Computed values

Within HSE06, the sodium-nitrogen pair (Na_{Mg}–N_{O}) in MgO (space group Fm-3m) (charge -1, spin 1/2, about C4v symmetry, nucleus: Mg with 5 O at 2.05 to 2.11 Å and 1 N at 2.10 Å, 2.1 Å from the atom with the most spin) (remark: the isotropic part lacks core polarization) is found to have a ²⁵Mg principal hyperfine coupling constant of smallest magnitude of -10.2 MHz, a ²⁵Mg principal hyperfine coupling constant of intermediate magnitude of -10.2 MHz and a ²⁵Mg HFC principal component Aii (largest in magnitude) of -18.2 MHz.

Within HSE06, magnesium substituting for boron (Mg_{B}) in h-BN (space group P63/mmc) (at the measured lattice, charge +1, spin 1, about C3v symmetry, nucleus: Mg with 4 N at 1.99 to 2.11 Å, part of the defect, 1.99 Å from the atom with the most spin) (remark: the isotropic part lacks core polarization) is found to have a ²⁵Mg principal hyperfine coupling constant of smallest magnitude of 7.60 MHz, a ²⁵Mg principal hyperfine coupling constant of intermediate magnitude of 7.60 MHz and a ²⁵Mg HFC principal component Aii (largest in magnitude) of 8.07 MHz.